DFT results

cubic intermetallic ScCu5 in F-43m, no. 216, substitutional lutetium impurity at the scandium site (Lu_Sc), 1-in-4 replacement
functional: r2SCAN meta-GGA
lattice parameter a: 6.837 angstrom
mean distance between the dopant and its 16 nearest neighbours: 2.892 angstrom
volumetric strain based on volume per atom: 1.012 %

trigonal Ti8Al4CN3 in P-3m1, no. 164
functional: r2SCAN meta-GGA
lattice parameter a: 3.000 angstrom
unit-cell edge length c: 27.28 angstrom

tetragonal intermetallic Ca3Mg4 in I4/mmm, no. 139
functional: MEAM (force field)
remark: doubtful: it relaxed to a cell whose proportions differ from the given one's by over 8%
Voigt–Reuss–Hill shear modulus: 15.25 GPa
Young's modulus (Voigt–Reuss–Hill average): 38.95 GPa
c11: 41.66 GPa
c12: 28.75 GPa
c13: 18.88 GPa
c33: 45.78 GPa

monoclinic cesium bismuth oxide (CsBiO2) in C2/c, no. 15, neutral copper interstitial (Cu_i), 32-atom cell, chemical potentials of the pure elements
functional: DFT-LDA
remark: doubtful: it includes the strain energy of another functional's geometry
ΔEf: 1.5 eV

orthorhombic intermetallic HfZrSn in Pnma, no. 62
functional: HISS+SOC
electronic density of states near the Fermi level (within about 0.4 eV): 0.580 states/eV per atom

triclinic CsAgRuBr5Cl in P1, no. 1
functional: DFT (PBEsol)
volume per atom: 35 Å³/atom

L12 Ni3In, substitutional zirconium impurity at the nickel site (Zr_Ni), 1-in-24 replacement
functional: r2SCAN+rVV10
electronic density of states near the Fermi level (within about 0.4 eV): 0.826 states/eV per atom
spin polarization P close to the Fermi level: -29.59 %
net magnetic moment of the simulation cell (spin only): 3.624 Bohr magnetons
largest local magnetic moment (spin contribution): 0.479 Bohr magnetons

Hf4IrZn3 in Pmmm
functional: SCAN+rVV10
electronic density of states near the Fermi level (within about 0.4 eV): 0.510 states/eV per atom

LaAuGa6 in P4/mmm
functional: LAK
remark: doubtful: it includes the strain energy of another functional's geometry
E_form: -0.4 eV/atom

orthorhombic vanadium oxide (VO2) in Cmcm, no. 63, (100) surface plane, d_slab = 8.4 Å
functional: HSE06 hybrid DFT
remark: doubtful: it includes the strain energy of another functional's geometry
γ_surf: 1.4 J m⁻²

ordered Sb2S0.5Te2.5, neutral antimony monovacancy (V_Sb) (site 3 of 4) in a sheet, supercell of 20 atoms
functional: BLYP
remark: doubtful: the moment doesn't fit the electron count, so bands are partly filled on this k-mesh
computed largest energy gap near the Fermi level: 0.655 eV
computed E_gap (HOMO-LUMO): 0.000 eV

monoclinic Nb2GeO6 in Cc, no. 9, substitutional bismuth impurity at the niobium site (Bi_Nb) (site 1 of 2), 25% Bi-doped
functional: SOGGA
computed E_gap (HOMO-LUMO): 0.326 eV

monoclinic Ga3AlNAs3 in Pm, no. 6, neutral gallium monovacancy (V_Ga) (site 3 of 3), 32-atom cell, chemical potentials of the pure elements
functional: DFT-LDA
remark: doubtful: it includes the strain energy of another functional's geometry
ΔEf: 2.4 eV

hexagonal calcium antimonide (Ca5Sb3) in P63/mcm, no. 193, substitutional lead impurity at the antimony site (Pb_Sb), 1-in-12 replacement
functional: DFT-LDA
electronic density of states near the Fermi level (within about 0.4 eV): 0.317 states/eV per atom

cubic ordered Sr0.5Ca0.5Ga2 in F-43m, no. 216
functional: r2SCAN meta-GGA
remark: doubtful
electronic density of states near the Fermi level (within about 0.4 eV): 0.501 states/eV per atom

L21 UNi2In, substitutional zirconium impurity at the uranium site (Zr_U), 1-in-8 replacement
functional: DFT (PBEsol)
lattice parameter a: 6.362 angstrom
mean distance between the dopant and its 8 nearest neighbours: 2.827 angstrom
volumetric strain based on volume per atom: -0.676 %